{"compound": "La3Bi2Te", "space_group": "P-3m1, no. 164", "method": "DFT (r2SCAN)", "density of states N(E) averaged over approximately E_F ± 0.2 eV [states/eV per atom]": 0.400}
{"compound": "Pd3AgZn", "space_group": "C2/m", "system": "(001) surface, 21.1 Å film", "method": "hybrid DFT (HSE06)", "remark": "doubtful: it includes the strain energy of another functional's geometry", "specific surface energy [J/m²]": 1.23}
{"compound": "HfVS2TeSe", "system": "ultrathin sheet", "method": "rVV10", "calculated energy gap [eV]": 0.00}
{"compound": "Ti2WCuAl8", "space_group": "Amm2, no. 38", "system": "Ga_Al defect (next to 8 Al, 1 Cu, 2 Ti and 1 W), 1 in 24", "method": "SOGGA11", "density of states N(E) averaged over approximately E_F ± 0.4 eV [states/eV per atom]": 0.438}
{"compound": "M-type hexaferrite SrM", "method": "DFT (r2SCAN)", "lattice parameter a [Å]": 5.864, "lattice constant c [Å]": 22.73, "measured": "a = 5.864, c = 23.03 Å (M-type hexagonal ferrite)"}
{"compound": "Y5Ag(110) surface", "space_group": "P4/mmm, no. 123", "system": "7.5 Å film", "method": "r2SCAN+D3(BJ)+SOC", "density of states N(E) averaged over approximately E_F ± 0.2 eV [states/eV per atom]": 1.757}
{"compound": "ScZr2Zn6", "space_group": "P6/mmm", "system": "(10-10) surface, 6.4 Å film", "method": "DFT (LDA)", "vacuum work function [eV]": 4.53}
{"compound": "SnGe4SSe4", "space_group": "Cm, no. 8", "system": "Se_i^0 defect, 30-atom cell", "method": "HISS", "calculated max. energy gap near E_F [eV]": 0.484, "calculated ε(lowest unoccupied) − ε(highest occupied) [eV]": 0.484}